DFT (PBEsol) predicts that ScPt6In (P4/mmm) has a lowest ω_opt(Γ) (< 0 if imaginary) of 82.81 cm^-1, a ρ_ph(300 K) in the ab plane of 16.10 micro-ohm cm, a phonon resistivity ρ_ph parallel to c at T = 300 K of 18.12 micro-ohm cm, a λ of 0.282 and an electron mean free path at 300 K of 8.214 nm.
r2SCAN meta-GGA gives Zn5SSe2Te2 (R3m) a formation enthalpy of -0.40 eV per atom.